At the PET-MAD-S 1.6 (machine-learned potential) level, Hf2TiSnC4 (P3m1, No. 156) shows a B0 of 141 GPa.
According to PBEsol, RbAlO2 (I-42d, No. 122) has a B0 of 73 GPa.
At the PBEsol level, MgSnPBi (I212121) shows a B0 of 42 GPa.
At the Stillinger-Weber (force field) level, HgZn3Se3Te (R3m, No. 160) shows a B0 of 66 GPa.
According to HSE12, K3ScCl6 (R-3) has a B0 of 16 GPa.
At the MACE-MPA-0 (machine-learned potential) level, CdHg3ZnSTe4 (Cm) shows a B0 of 37 GPa.
According to PBEsol, ZrPt3Si2 (P6/mmm, No. 191) has a B0 of 211 GPa.
At the PBEsol level, Cs2NaInBr4 (P2/m, No. 10) shows a B0 of 16 GPa.
At the MACE-MPA-0 (machine-learned potential) level, Ti3Ir2Ga3 (P-62m) shows a B0 of 134 GPa.
At the MACE-MPA-0 (machine-learned potential) level, HgAl4As4S (R3m, No. 160) shows a B0 of 72 GPa.
According to PET-OMat-S (machine-learned potential), NbVCu8 (Cmmm) has a B0 of 147 GPa.
According to PBEsol, Ba2SbNbO6 (C2/m, No. 12) has a B0 of 135 GPa.